Computed values

- four-coordinate vacancy adjacent to Sn and Sc in the polar phase of HfO2 (Δμ(O) = −3 eV): r2SCAN (Freysoldt) trap depth of the first electron 2.42 eV, defect relaxation energy for the first captured electron 1.41 eV, optical ionization energy of the first trapped electron 3.83 eV, E_bind 0.862 eV